Calculated properties

Au13Cu3 (Amm2), Pt substituting for Au (site 4 of 7), 1 in 26; r2SCAN+SOC; density of states within about 0.4 eV of the Fermi level: 0.288 states/eV per atom
TiVPtSe6 (Cm), sheet, 1 layer; HSE06+D3(BJ) (remark: doubtful: the run may have ended in a false, metastable or unconverged electronic or spin state); calculated band gap: 0.00 eV
scandium cobalt hydride (ScCoH3) (Cmcm); PBEsol+DMFT; largest lasting moment of a d shell in the paramagnet: 0.229 μB; largest instantaneous moment of a d shell: 1.368 μB
AlSiP3 (Pnma); MS0 (remark: doubtful: it includes the strain energy of another functional's geometry); formation energy: -0.39 eV/atom
MgYAu2 intermetallic (P63/mmc), Li dopant on a Mg site (Li_Mg), 1 in every 8 substituted; HSEsol; density of states within about 0.4 eV of the Fermi level: 0.452 states/eV per atom
ordered Ga0.875Al0.125Se0.875S0.125 (P3m1), Si dopant on a Ga site (Si_Ga) (site 4 of 7), 1 in every 21 substituted; PBEsol+D3 (remark: doubtful); calculated widest gap near the Fermi level: 0.599 eV
ordered HfS1.25Se0.25Te0.5 (Pm), nanosheet, number of layers: 1; HSE06+D3; ionization potential: 5.33 eV
YHfPt6 intermetallic (P4/mmm); GGA-PBEsol; density of states within about 0.4 eV of the Fermi level: 0.487 states/eV per atom
Ca2LaCu (P4mm), (110) surface, 7.6 Å film; HISS+SOC; work function: 2.89 eV
Sc8C3N (R-3m), neutral C vacancy defect (v_C), 24 atoms/cell; HSE06; density of states within about 0.4 eV of the Fermi level: 0.498 states/eV per atom
sodium copper chromium telluride (Na2Cu2CrTe4) (C2/m); GGA-PBEsol; lowest optical phonon at the zone centre (negative if imaginary): 50.65 cm⁻¹
titanium iridium silicide (TiIrSi) (Pnma), neutral Ti vacancy defect (v_Ti), 24 atoms/cell; HSE06 (remark: doubtful: the average over energy may be far from the value at the Fermi level itself, and can even change the other way); density of states within about 0.4 eV of the Fermi level: 0.387 states/eV per atom
sodium gold selenide (NaAuSe2) (P21/c), (010) facet, 4.2 Å thick film; HSE06; calculated smallest direct gap: 2.221 eV
ordered Mg0.5Zn0.5Ga3 (P4/mmm), neutral Ga vacancy defect (v_Ga) (next to 8 Ga and 4 Mg), 32-atom cell, μi = μi(pure element); HSE06 (remark: doubtful: it includes the strain energy of another functional's geometry); formation energy: 0.03 eV
vanadium boride (VB3) (C2/m), C dopant on a B site (C_B) (4-fold site), 1 in every 18 substituted; r²SCAN; density of states within about 0.4 eV of the Fermi level: 0.151 states/eV per atom
SnGe4C (I-4m2), As dopant on a Ge site (As_Ge) (next to 2 Ge and 2 Sn), 1 in every 20 substituted; r²SCAN; density of states within about 0.4 eV of the Fermi level: 0.161 states/eV per atom
CaRhGa3 intermetallic (I4mm), Si dopant on a Ga site (Si_Ga) (8-fold site), 1 in every 15 substituted; MACE-MPA-0 (machine-learned potential); substitution energy: -0.13 eV
GeSi5 (C222), neutral Si vacancy defect (v_Si) (site 2 of 7), 48 atoms/cell; HSE06; calculated widest gap near the Fermi level: 0.271 eV; calculated gap between filled and empty levels: 0.000 eV
strontium tin oxide (Sr3Sn2O7) (Cmcm), C dopant on an O site (C_O) (site 1 of 4), 1 in every 14 substituted; r²SCAN; net spin moment of the cell: 2 μB; largest spin moment on one atom: 1.251 μB
strontium palladium bismuth oxide (SrPdBi2O6) (R3), Sb dopant on a Bi site (Sb_Bi) (site 2 of 2), 1 in every 8 substituted; SCAN+rVV10 (remark: doubtful: it includes the strain energy of another functional's geometry); substitution energy: -0.11 eV
ordered Sb8Te0.5Se2.5 (P2/m); r2SCAN+rVV10; volume: 29.7 Å³/atom
TaWCo4 intermetallic (P63mc); GGA-PBEsol; volume: 11.9 Å³/atom
Ca4GaP (P4/mmm); PET-OMat-S (machine-learned potential); formation energy: -0.60 eV/atom
NaGdCoWO6 (P21); HISS; largest spin moment on one atom: 6.931 μB